Simulation summary

As measured, Al0.5In0.5N (alloy, wurtzite, P63mc) has an optical gap of 2.56 eV (film, sputtered on sapphire, degenerate n-type 10^20-10^21 cm-3, Burstein-Moss shifted). At the DSH level, InAlN2 in P3m1, No. 156 (uniaxial strain ε = -1.5% along [0001]) shows a calculated band-gap energy of 2.07 eV.

At the LDA (VWN) level, Ni3Zn in Pm-3m, No. 221 (constrained to the Ni3Al lattice) shows a calculated band-gap energy of 0.00 eV.

At the DFT-HSE06 level, V2Pd in P4/nmm (at 4 GPa) shows a calculated band-gap energy of 0.00 eV.

According to r²SCAN+D3(BJ)-ATM, W2Mo2GeSi7 in P4mm, No. 99 has a calculated band-gap energy of 0.00 eV.